Computed values

[vdW-DF-cx] Ti₃Se₅Te in P31m, No. 157 (remark: doubtful: it includes the strain energy of another functional's geometry): E_form = -1.14 eV/atom
[DFT (LDA)] Al₂HgTe₂Se₂ in P1, No. 1: E_form = -0.52 eV/atom
[N12] Ni2In-type NiFeGe (remark: not the ground state; doubtful: it includes the strain energy of another functional's geometry): E_form = -0.33 eV/atom
[PET-OMAD-S (machine-learned potential)] AlInPSb in Cm, No. 8: E_form = -0.17 eV/atom
[rVV10] TaSeTe in P3m1, sheet, 1 layer: E_form = -0.35 eV/atom
[optB88-vdW] Co₄NbTi₅ in P4/mmm, No. 123 (remark: doubtful: it includes the strain energy of another functional's geometry): E_form = -0.34 eV/atom
[MACE-MPA-0 (machine-learned potential)] TaHf₃Se₄Te₄ in Cm, No. 8 (remark: doubtful: it includes the strain energy of another functional's geometry): E_form = -0.96 eV/atom
[LAK] Y₄Sb₂PBi in P4/mmm, No. 123 (remark: doubtful: it includes the strain energy of another functional's geometry): E_form = -1.17 eV/atom
[PET-OMAD-S (machine-learned potential)] CdMg₂Se₂Te in Cmc2₁, No. 36: E_form = -0.89 eV/atom
[DFT (LDA)] MoTiSe₄ in Cm, No. 8 (remark: doubtful: it includes the strain energy of another functional's geometry): E_form = -0.81 eV/atom
[MACE-MPA-0 (machine-learned potential)] ZnRhSr₂ in R3m, No. 160: E_form = -0.37 eV/atom
[DFT-r2SCAN] Pb₂UTeO₈ in P2₁/c, No. 14: E_form = -1.97 eV/atom
[r2SCAN+rVV10] NiPd₃PtFe₅ in P4mm, No. 99 (remark: doubtful: it includes the strain energy of another functional's geometry): E_form = -0.14 eV/atom
[DFT-HSE06] AlSc₄N₃ in P6₃/mmc, No. 194: E_form = -1.68 eV/atom
[PET-OMAD-S (machine-learned potential)] TaHfSSe₃ in Pm, No. 6, isolated sheet, 1 layer (remark: doubtful: it includes the strain energy of another functional's geometry): E_form = -1.10 eV/atom
[MS-B86bl] Pt₄Ni₃Fe₂ in Fmm2, No. 42 (remark: doubtful: it includes the strain energy of another functional's geometry): E_form = -0.22 eV/atom
[DFT-PBEsol] HgCd₃Sn₄S₈ in P-3m1, No. 164: E_form = -0.21 eV/atom
[optB88-vdW] Al₂IrLa in Cmcm, No. 63 (remark: doubtful: it includes the strain energy of another functional's geometry): E_form = -0.83 eV/atom
[PET-OMat-S (machine-learned potential)] Ni₃RhSe₈ in P-3m1, No. 164 (remark: doubtful: it includes the strain energy of another functional's geometry): E_form = -0.30 eV/atom
[DFT-r2SCAN] MoTa in P4mm, No. 99: E_form = -0.16 eV/atom
[DFT-PBEsol] Ti₁₁HfN₁₆ in Pm, No. 6: E_form = -1.50 eV/atom
[PET-MAD-S 1.6 (machine-learned potential)] LaTe₂S in Cmcm, No. 63 (remark: doubtful: it includes the strain energy of another functional's geometry): E_form = -1.49 eV/atom
[optB88-vdW] Sc₅YN₆ in P2/m, No. 10 (remark: doubtful: it includes the strain energy of another functional's geometry): E_form = -2.20 eV/atom
[OFR2] CoHf₃ in Cmcm, No. 63 (remark: doubtful: it includes the strain energy of another functional's geometry): E_form = -0.22 eV/atom